DFT results

Calculations on Ca5Ta4O15 (P321) with r²SCAN yield a bulk elastic modulus of 158 GPa. With PBEsol, we obtain for Zn2Ba4O (#129) a bulk elastic modulus of 24 GPa. With r²SCAN, we obtain for Be2Zn2MgTe5 (#5) a bulk elastic modulus of 50 GPa. With r²SCAN, we obtain for Mg4PoSe3 (#12) a bulk elastic modulus of 57 GPa. Calculations on Cd3Cs2S4 (#62) with r2SCAN+rVV10 yield a bulk elastic modulus of 29 GPa. With r2SCAN+rVV10, we obtain for LiZnSnSbO6 (R3) a bulk elastic modulus of 174 GPa. Calculations on AlZnIrCo (#216) with r²SCAN yield a bulk elastic modulus of 185 GPa. With r²SCAN, we obtain for Nb2TiBa2Cs2O10 (#38) a bulk elastic modulus of 57 GPa. With r²SCAN, we obtain for GaTaB (#63) a bulk elastic modulus of 202 GPa. With r²SCAN, we obtain for Ga4CoTiGe (#123) a bulk elastic modulus of 117 GPa. Calculations on ThBe13 (Fm-3c) with r²SCAN yield a bulk elastic modulus of 120 GPa. Calculations on Al4W5ReN12 (Amm2) with r²SCAN yield a bulk elastic modulus of 298 GPa. Calculations on Hf4Cd3Mg5O16 (#5) with r2SCAN+rVV10 yield a bulk elastic modulus of 147 GPa. With r²SCAN, we obtain for PtGeSe (P213) a bulk elastic modulus of 135 GPa. Calculations on GaAg6Ge (#187) with r²SCAN yield a bulk elastic modulus of 96 GPa. With r²SCAN, we obtain for InNaS2 (#166) a bulk elastic modulus of 53 GPa.